Calculated properties

HSE06@PBE gives InGa2AlP4 in Pm a calculated electronic band gap of 2.02 eV.